When TiRh$_2$In (#123) is calculated with GGA-PBEsol, the density of states within about 0.2 eV of the Fermi level is 0.730 states/eV per atom, the mean Fermi velocity is 2.867 10⁵ m/s, the Drude plasma energy (mean over directions) is 3.681 eV, the Drude plasma energy (in the basal plane) is 4.273 eV, the Drude plasma energy (along c) is 2.033 eV and the resistivity times mean free path, ρλ (mean over directions) is 13.85 10⁻¹⁶ Ω m².
We ran TM on CoAuBi$_3$ (#11) (+1% equibiaxial strain in (001)) and found that its density of states within about 0.2 eV of the Fermi level is 0.600 states/eV per atom.
We ran r²SCAN on In4NP3 (R3m) (+2% biaxial strain in the (0001) plane) (remark: doubtful: the average over energy may be far from the value at the Fermi level itself, and can even change the other way) and found that its density of states within about 0.2 eV of the Fermi level is 0.041 states/eV per atom.
When HfZr$_2$S$_2$Se$_2$Te$_2$ (#8) (+1.2% equibiaxial strain in (001)) is calculated with HLE17, the density of states within about 0.2 eV of the Fermi level is 0.081 states/eV per atom.